Calculated properties

Formula, Symmetry, Method, Remark, Result
triclinic Ag2AlSbSe4, No. 1, r²SCAN with spin–orbit coupling, -, valence spin splitting 88 meV; conduction spin splitting 20 meV; conduction spin splitting coefficient α 0.27 eV Å
monoclinic Cs3Cu2MnCl8, No. 11, r²SCAN+U+rVV10, -, magnetisation 0.12 T; spin polarisation at Fermi level 100 %
SrCuP, P63/mmc, r2SCAN, -, states at the Fermi level 0.048 per eV per atom
monoclinic BaSr2Mn2Si4O14, No. 5, r²SCAN+U, -, calculated least direct gap 2.10 eV
trigonal Zr10Ge7, No. 162, r2SCAN, -, absorption of a small sphere in water (400 to 700 nm) 13 μm²/μm³; absorption of a small sphere in water (700 to 1350 nm) 5.8 μm²/μm³
tetragonal BaGa2Po4, No. 97, r²SCAN+rVV10, -, formation energy -0.70 eV per atom
tetragonal VCo4Ga5, No. 123, r2SCAN, -, largest spin moment within a sphere 1.70 μB
tetragonal EuPdGe3, No. 107, r2SCAN, "metallic, and in good metals electrons carry most of the heat", bulk over shear modulus 2.71; longitudinal sound speed 4.03 km/s; transverse sound speed 2.01 km/s; mean sound speed 2.25 km/s; Debye temperature 246 K; minimum lattice thermal conductivity 0.61 W/(m K)
cubic Pd2CuSb, No. 225, r2SCAN, -, states at Fermi level with spin-orbit coupling 0.52 per eV per atom
rhombohedral Ca3La5Te8, No. 166, r²SCAN+rVV10, -, volume 33.0 Å³ per atom
Sc6Co7Al16, Fm-3m, r2SCAN, -, mean Bader basin volume (Sc) 12.5 Å³; mean Bader basin volume (Co) 27.3 Å³; mean Bader basin volume (Al) 10.2 Å³
La5Sb2NSe, P4/mmm, r²SCAN+rVV10, -, "electrons per atom (filled shells, Sb 5p) 3.7; band centre from the Fermi level (filled shells, Sb 5p) -2.68 eV; electrons per atom (filled shells, N 2p) 3.8; band centre from the Fermi level (filled shells, N 2p) -3.10 eV; electrons per atom (filled shells, Se 4p) 4.5; band centre from the Fermi level (filled shells, Se 4p) -4.13 eV"
orthorhombic Sr2NiIrAl4, No. 38, r2SCAN, -, plasma frequency 3.75 eV; rms Fermi velocity 4.86 ×10⁵ m/s; resistivity times mean free path 18.4 ×10⁻¹⁶ Ω m²; lowest plasma frequency 2.66 eV; highest plasma frequency 4.63 eV; resistivity times mean free path along best axis 12.6 ×10⁻¹⁶ Ω m²
TiNbO4, P21/c, r²SCAN+U, -, electron density of states mass 2.0 m_e; effective density of conduction states at 300 K 7.2e+19 per cm³; distance to the next conduction band of its spin 0.00 eV; hole mass 5.9 m_e; hole density of states mass 15 m_e; effective density of valence states at 300 K 1.5e+21 per cm³
monoclinic AgScP2O7, No. 14, r2SCAN, -, field gradient Vzz (Ag) -7.46 ×10²¹ V/m²; field gradient's asymmetry (Ag) 0.18; field gradient Vzz (Sc) 0.70 ×10²¹ V/m²; field gradient's asymmetry (Sc) 0.77; quadrupole coupling size (Sc) 3.71 MHz; highest NQR line (Sc) 0.743 MHz
orthorhombic Gd3OsO7, No. 38, r2SCAN, -, electron effective mass 1.10 electron masses